Calculated properties

intermetallic RuRh<sub>7</sub>Pt<sub>4</sub> (P-3m1) was studied in DFT-r2SCAN, where its plasma frequency equals 7.05 eV, its rms Fermi velocity equals 4.46 ×10⁵ m/s, its resistivity times mean free path equals 4.84 ×10⁻¹⁶ Ω m², its lowest plasma frequency equals 5.21 eV, its highest plasma frequency equals 7.81 eV and its resistivity times mean free path along best axis equals 3.95 ×10⁻¹⁶ Ω m².
Within DFT-r2SCAN, the lanthanum platinum silicide LaPtSi<sub>3</sub> (I4mm) is found to have a plasma frequency of 4.51 eV, a rms Fermi velocity of 7.47 ×10⁵ m/s, a resistivity times mean free path of 19.6 ×10⁻¹⁶ Ω m², a lowest plasma frequency of 2.75 eV, a highest plasma frequency of 5.17 eV and a resistivity times mean free path along best axis of 15.5 ×10⁻¹⁶ Ω m².
Ta5VSn2 (P-4m2) was studied in DFT-r2SCAN, where its plasma frequency equals 2.41 eV, its rms Fermi velocity equals 2.13 ×10⁵ m/s, its resistivity times mean free path equals 19.9 ×10⁻¹⁶ Ω m², its lowest plasma frequency equals 2.29 eV, its highest plasma frequency equals 2.62 eV and its resistivity times mean free path along best axis equals 18.3 ×10⁻¹⁶ Ω m².
Within DFT-r2SCAN, intermetallic Sr<sub>2</sub>Ag<sub>3</sub>Zn<sub>4</sub>In (P-4m2) is found to have a plasma frequency of 5.06 eV, a rms Fermi velocity of 6.42 ×10⁵ m/s, a resistivity times mean free path of 13.6 ×10⁻¹⁶ Ω m², a lowest plasma frequency of 4.12 eV, a highest plasma frequency of 5.47 eV and a resistivity times mean free path along best axis of 11.5 ×10⁻¹⁶ Ω m².
intermetallic Nb<sub>2</sub>Pd (Fmmm) was studied in DFT-r2SCAN, where its plasma frequency equals 5.95 eV, its rms Fermi velocity equals 5.83 ×10⁵ m/s, its resistivity times mean free path equals 8.53 ×10⁻¹⁶ Ω m², its lowest plasma frequency equals 5.06 eV, its highest plasma frequency equals 7.31 eV and its resistivity times mean free path along best axis equals 5.50 ×10⁻¹⁶ Ω m².
Within DFT-r2SCAN, the lanthanum scandium ruthenium germanide LaScRuGe<sub>2</sub> (I-4m2) is found to have a plasma frequency of 3.30 eV, a rms Fermi velocity of 3.89 ×10⁵ m/s, a resistivity times mean free path of 18.9 ×10⁻¹⁶ Ω m², a lowest plasma frequency of 2.51 eV, a highest plasma frequency of 3.63 eV and a resistivity times mean free path along best axis of 16.5 ×10⁻¹⁶ Ω m².
Within DFT-r2SCAN, intermetallic Sr<sub>2</sub>Pd<sub>4</sub>In<sub>5</sub> (Fmmm) is found to have a plasma frequency of 4.41 eV, a rms Fermi velocity of 5.92 ×10⁵ m/s, a resistivity times mean free path of 16.4 ×10⁻¹⁶ Ω m², a lowest plasma frequency of 3.86 eV, a highest plasma frequency of 4.86 eV and a resistivity times mean free path along best axis of 14.2 ×10⁻¹⁶ Ω m².
Within r2SCAN+rVV10, intermetallic Rb<sub>2</sub>SnBi (Pbcm) is found to have a plasma frequency of 2.07 eV, a rms Fermi velocity of 6.07 ×10⁵ m/s, a resistivity times mean free path of 90.1 ×10⁻¹⁶ Ω m², a lowest plasma frequency of 0.48 eV, a highest plasma frequency of 3.50 eV and a resistivity times mean free path along best axis of 35.2 ×10⁻¹⁶ Ω m².
Within DFT-r2SCAN, intermetallic Li<sub>2</sub>HfAl<sub>9</sub> (P4/mmm) is found to have a plasma frequency of 5.55 eV, a rms Fermi velocity of 8.10 ×10⁵ m/s, a resistivity times mean free path of 13.9 ×10⁻¹⁶ Ω m², a lowest plasma frequency of 4.61 eV, a highest plasma frequency of 5.97 eV and a resistivity times mean free path along best axis of 12.1 ×10⁻¹⁶ Ω m².
Within DFT-r2SCAN, intermetallic Y<sub>2</sub>MgIr<sub>2</sub> (C2/c) is found to have a plasma frequency of 2.19 eV, a rms Fermi velocity of 3.32 ×10⁵ m/s, a resistivity times mean free path of 37.6 ×10⁻¹⁶ Ω m², a lowest plasma frequency of 2.06 eV, a highest plasma frequency of 2.26 eV and a resistivity times mean free path along best axis of 33.8 ×10⁻¹⁶ Ω m².
Within DFT-r2SCAN, intermetallic BaCu<sub>4</sub>Al<sub>2</sub> (I4/mcm) is found to have a plasma frequency of 4.07 eV, a rms Fermi velocity of 4.70 ×10⁵ m/s, a resistivity times mean free path of 15.4 ×10⁻¹⁶ Ω m², a lowest plasma frequency of 3.72 eV, a highest plasma frequency of 4.70 eV and a resistivity times mean free path along best axis of 11.5 ×10⁻¹⁶ Ω m².
the calcium palladium silicide Ca<sub>3</sub>Pd<sub>20</sub>Si<sub>6</sub> (Fm-3m) was studied in DFT-r2SCAN, where its plasma frequency equals 3.11 eV, its rms Fermi velocity equals 3.90 ×10⁵ m/s and its resistivity times mean free path equals 21.1 ×10⁻¹⁶ Ω m².
the titanium gold hydride Ti<sub>3</sub>AuH<sub>3</sub> (Pm-3n) was studied in DFT-r2SCAN, where its plasma frequency equals 3.25 eV, its rms Fermi velocity equals 3.52 ×10⁵ m/s and its resistivity times mean free path equals 17.5 ×10⁻¹⁶ Ω m².
Within DFT-r2SCAN, intermetallic Ba<sub>4</sub>GaAl<sub>3</sub> (Pmm2) is found to have a plasma frequency of 2.34 eV, a rms Fermi velocity of 3.14 ×10⁵ m/s, a resistivity times mean free path of 30.7 ×10⁻¹⁶ Ω m², a lowest plasma frequency of 1.59 eV, a highest plasma frequency of 3.18 eV and a resistivity times mean free path along best axis of 18.2 ×10⁻¹⁶ Ω m².
Within DFT-r2SCAN, ScHf2Zn6 (P6/mmm) is found to have a plasma frequency of 4.28 eV, a rms Fermi velocity of 4.87 ×10⁵ m/s, a resistivity times mean free path of 13.7 ×10⁻¹⁶ Ω m², a lowest plasma frequency of 3.82 eV, a highest plasma frequency of 5.09 eV and a resistivity times mean free path along best axis of 9.70 ×10⁻¹⁶ Ω m².
CrV3Se8 (R-3m) was studied in r2SCAN+rVV10, where its plasma frequency equals 2.26 eV, its rms Fermi velocity equals 2.63 ×10⁵ m/s, its resistivity times mean free path equals 31.7 ×10⁻¹⁶ Ω m², its lowest plasma frequency equals 0.79 eV, its highest plasma frequency equals 2.71 eV and its resistivity times mean free path along best axis equals 22.9 ×10⁻¹⁶ Ω m².